DFT results

According to a mean-field microkinetic model on optB88-vdW//rev-vdW-DF2 (worse than guessing on published processes), thermal ALD of NbSi2 on Si-terminated NbSi2(10-12) from NbCp(CO)4, then SiH4, then H2 (doses: 10 Pa for 2 s then 100 Pa for 10 s then 100 Pa for 10 s, with 5 s purges) (remark: this model missed its lab check; the model has no sink for the precursor's carbon, so any that stays limits growth; saturation is unsure, as dense layers rebuild the surface; no growth of NbSi2, with solid SiC favoured; that may be false, as this functional puts deposition too far uphill) has a net Nb growth per cycle (400 °C) of 0.00 atoms/nm² and a net Si growth per cycle (400 °C) of 0.00 atoms/nm².